Computed values

Within LAK on r²SCAN geometries, an O atom (bonded to 2 In and 1 Ga; 2.73 Å from the defect) at an O vacancy (charge +2; the missing O was bonded to 1 In and 2 Ga; nearest metals Ga at 1.6 Å, Ga at 2.1 Å, In at 2.3 Å, In at 3.3 Å and Zn at 3.6 Å) in non-crystalline InGaZnO4 formed by cooling at 270 kelvin per picosecond (remark: such values missed their lab check; a learned potential made the glass; includes a lasting rearrangement of the glass) is found to have a NQCC C_Q for ¹⁷O of 3.34 MHz.

Within transition-state theory on ωB97M-V//r²SCAN+rVV10, the reaction O-[C8H11O2Si]* + MoO2Cl2 → O-MoOCl2(O[C8H11O2Si])* at a full inhibitor layer of trimethoxy(phenyl)silane (bound by SiPh(OMe)3 + H* → SiC8H11O2* + CH4O; 2.1 per nm²), less one molecule per cell, on a-SiO2 with an OH site density of 4.1 sites/nm² (lateral cell area 1.45 nm², under 10 Pa of gas) (remark: not checked against measurements; one patch of a glass that a learned potential made; the reference layer relaxed to a lower form; the slab has a lower form; with estimated vibrations) is found to have a decadic logarithm of the rate coefficient in s⁻¹ for reaction out of the adsorbed state at 400 °C of -1.7.